Simulation summary

r2SCAN predicts that K₂Li₁₄Pb₃O₁₄ (Immm, #71) has a root mean square displacement (RMSD) of Pb along the crystallographic a axis at 298 K of 0.064 Å, a root mean square displacement (RMSD) of Pb along the crystallographic b axis at 298 K of 0.070 Å, a 298 K rms displacement ⟨u_c²⟩^(1/2) of lead atoms of 0.065 Å, a root mean square displacement (RMSD) of O along the crystallographic a axis at 298 K of 0.083 Å, a root mean square displacement (RMSD) of O along the crystallographic b axis at 298 K of 0.093 Å and a 298 K rms displacement ⟨u_c²⟩^(1/2) of oxygen atoms of 0.094 Å.
r2SCAN predicts that CuHPO₄ (R3̄, #148) has a Cu RMS displacement per axis at 0 K of 0.042 Å, a H RMS displacement per axis at 0 K of 0.136 Å, a P RMS displacement per axis at 0 K of 0.041 Å and an O RMS displacement per axis at 0 K of 0.060 Å.
HSE06 gives Sr₃Fe₂TeO₉ (P3̄m1, #164) a high-frequency dielectric constant of 4.38, a n of 2.09, a refractive index anisotropy (Δn) of 0.049, an optical reflectivity at photon energies below E_g of 0.125 and an electronic dipole polarizability of 23.5 Å³ per formula unit.
r2SCAN gives PdV₂O₆ (C2/c, #15) a mean on-site force constant Φ_ii of Pd of 319 N/m, a mean on-site force constant Φ_ii of V of 712 N/m and a mean on-site force constant Φ_ii of O of 253 N/m.
r²SCAN+U predicts that CaLaFeTiO₆ (Pc, #7) has a Ca RMS displacement per axis at 0 K of 0.050 Å, a La RMS displacement per axis at 0 K of 0.034 Å, a Fe RMS displacement per axis at 0 K of 0.038 Å, a Ti RMS displacement per axis at 0 K of 0.038 Å and an O RMS displacement per axis at 0 K of 0.057 Å.
r2SCAN gives AlGeP (P3m1, #156) a frequency of the strongest IR mode of 429 cm-1, an intensity of the strongest IR band of 534 km/mol, an IR intensity summed over all modes of 1057 km/mol and a highest polar LO phonon frequency of 473 cm-1.
HSE06 with spin–orbit coupling predicts that free holes in In₂SiF₆ (Fmmm, #69) has a maximum PF/τ at 300 K of 7.0 ×10¹⁰ W/(m K² s), a maximum PF/τ at 600 K of 17 ×10¹⁰ W/(m K² s) and a maximum PF/τ at 900 K of 28 ×10¹⁰ W/(m K² s).
r2SCAN predicts that Cu₂HgSiSeS₃ (Cm, #8) has a C44 of 37.8 GPa, a C55 of 37.1 GPa, a C66 of 18.5 GPa, a C15 of -1.2 GPa, a C25 of -0.2 GPa and a C35 of -0.8 GPa.
r²SCAN with spin–orbit coupling predicts that YMgTl (P6̄2m, #189) (remark: The undoped crystal's own electrons and holes change the coefficient by 10 μV/K or more up to 10²⁰ per cm³ at 300 K, up to 10²⁰ at 600 K and up to 10²¹ at 900 K, and the second set's often at heavier doping and lower temperature too. Those values, of which some even have their sign reversed, hang on the overlap, and on giving electrons and holes the same relaxation time. r2SCAN can close a real gap. HSE06 gives these bands no gap) has an undoped electrical conductivity over relaxation time at 300 K of 28 ×10¹⁸ per Ω m s, an undoped electrical conductivity over relaxation time at 600 K of 31 ×10¹⁸ per Ω m s and an undoped electrical conductivity over relaxation time at 900 K of 36 ×10¹⁸ per Ω m s.
r2SCAN gives BaMgAsF (P4/nmm, #129) a barium phonon band centre of 93 cm-1, a magnesium phonon band centre of 247 cm-1, an arsenic phonon band centre of 140 cm-1 and a fluorine phonon band centre of 220 cm-1.
r2SCAN predicts that ScAlN₂ (Pmc2₁, #26) has a frequency of the strongest IR mode of 596 cm-1, an intensity of the strongest IR band of 1117 km/mol, an IR intensity summed over all modes of 5027 km/mol and a highest polar LO phonon frequency of 862 cm-1.
r2SCAN gives CdP₂O₆ (C2/c, #15) (remark: without LO-TO splitting) a highest phonon wavenumber at q = 0 (without LO–TO splitting) of 1331 cm-1.